Calculated properties

Pd4Cd2Ag3 (Immm) was studied in MS-PBEl (remark: doubtful: it includes the strain energy of another functional's geometry), where its alloy formation enthalpy from the I4/mmm parent compounds Pd4Ag5 and Pd4Cd5 equals -33.42 meV atom⁻¹.